Task: estimate the DFT (r2SCAN) result for C2 Ge1 S1 Zr4 (P-6m2).
Answer: bulk modulus 160 GPa

Q: What does DFT (r2SCAN) give for P1 Ti2 (Pnma)?
A: The bulk modulus is 163 GPa.

Q: What does DFT (r2SCAN) give for Ge1 In1 Pd5 (P4/mmm)?
A: The bulk modulus is 160 GPa.

Q: What does DFT (r2SCAN) give for Ca7 Ge1 N2 Sn2 (Cmmm)?
A: The bulk modulus is 53 GPa.

Q: What does DFT (r2SCAN) give for Au3 Cu4 Rh1 (I4/mmm)?
A: The bulk modulus is 170 GPa.

Task: estimate the DFT (r2SCAN) result for Co1 Ni1 Pt2 (P4/mmm).
Answer: bulk modulus 228 GPa

Q: What does DFT (r2SCAN) give for As3 C1 Se4 Y8 (R-3m)?
A: The bulk modulus is 85 GPa.

Task: estimate the DFT (r2SCAN) result for SrSnF6 (P312).
Answer: bulk modulus 26 GPa

Task: estimate the DFT (r2SCAN) result for Li2AgSn2 (I41/amd).
Answer: bulk modulus 48 GPa

Task: estimate the DFT (r2SCAN) result for Sc2Ni3Ga (P63/mmc).
Answer: bulk modulus 142 GPa

Q: What does DFT (r2SCAN) give for Bi6TiV2O16 (C2)?
A: The bulk modulus is 59 GPa.

Q: What does DFT (r2SCAN) give for La6Ag2Zn (P-3m1)?
A: The bulk modulus is 40 GPa.